First-principles data

Q: What does r2SCAN+rVV10 give for Ba₂InSbS₅ (Cmc2₁, #36)?
A: The hole mass (along a) is 0.53 m_e, the hole mass (along c) is 0.81 m_e and the hole mass (along b) is 2.8 m_e.

Task: estimate the r2SCAN+rVV10 result for Cs₃KAu₂Bi₂ (Pm, #6).
Answer: hole mass (at 3° from a) 1.2 m_e, hole mass (along b) 2.4 m_e and hole mass (at 3° from the normal to the ab plane) 4.5 m_e